Calculated properties

As measured, SiRu (Pm-3m) has a density of 8.5 g/cm³ (β, B2) and a = 2.909 Å (CsCl type).
Q: What does PBE give for B2 SiRu?
A: The mass per unit volume is 8.473 g/cm³, the avg. NN distance r<sub>NN</sub> is 2.543 Å, the unit-cell parameter a is 2.936 Å and the average Si-site bond length (8 nearest neighbors) is 2.543 Å.

Q: What does PET-OMat-S (machine-learned potential) give for Pt<sub>2</sub>Pd<sub>2</sub>GeSi<sub>3</sub> (Pm)?
A: The lowest optical phonon frequency at Γ (imaginary shown as negative) is 50.25 1/cm.

Task: estimate the PBEsol result for ZrWN<sub>2</sub> (P-3m1).
Answer: volume 10.9 Å³/atom

Task: estimate the MACE-MPA-0 (machine-learned potential) result for AuAl (Fd-3m) (on the lattice of LiAl) (remark: without LO-TO splitting).
Answer: highest-frequency Γ mode without LO–TO splitting 282 1/cm

Q: What does PBE give for PtFeCoNi (Pmm2)?
A: The calculated E<sub>gap</sub> is 0.00 eV.

Q: What does PBE+D3(BJ) give for Al<sub>6</sub>N<sub>5</sub>P (P-6m2)?
A: The calculated E<sub>gap</sub> is 1.26 eV.

Task: estimate the revPBE+D3(BJ) result for InAlAsSb (Pm).
Answer: volume 28.1 Å³/atom

Q: What does rSCAN give for Pb2V2Te5 (P-3m1)?
A: The magnetization M is 0.47 μB/atom.